{"compound": "Nb3Ru4Al intermetallic", "space_group": "#166", "system": "on the lattice of Nb3Ru4In", "method": "GGA-PBEsol", "remark": "doubtful: the average over energy may be far from the value at the Fermi level itself, and can even change the other way", "average DOS within approximately ±0.2 eV of the Fermi level [states/eV per atom]": 1.011}
{"compound": "RhPdNi2Ge2 (rhodium palladium nickel germanide)", "space_group": "#99", "system": "+0.75% uniaxial strain along [100]", "method": "GGA-PBEsol", "mean atomic volume [Å3/atom]": 13.1}
{"compound": "CdTiN2 (cadmium titanium nitride)", "space_group": "#141", "method": "GGA-PBEsol", "mean atomic volume [Å3/atom]": 11.3}
{"compound": "C5H4N2O2", "space_group": "#11", "method": "HSE06+D3(BJ)", "calculated bandgap [eV]": 4.35}
{"compound": "titanium disulfide (TiS2)", "space_group": "#205", "method": "rev-vdW-DF2", "compression modulus [GPa]": 108, "experiment": "TiS2 (P-3m1): bulk modulus 45.9 GPa"}
{"compound": "Ti7Bi", "space_group": "I4/mmm", "system": "+3% biaxial strain in the (110) plane", "method": "rMS-RPBEl", "average DOS within approximately ±0.2 eV of the Fermi level [states/eV per atom]": 1.192}
{"compound": "Sc3Y2Ga2N7 (scandium yttrium gallium nitride)", "space_group": "#160", "system": "at 3 GPa", "method": "GGA-PBEsol", "mean atomic volume [Å3/atom]": 11.4}
{"compound": "Mo2Ta2S3Te5", "space_group": "P3m1", "system": "on the lattice of Mo2V2S3Te5", "method": "HSE", "total magnetic moment per atom [μ_B/atom]": 0.15}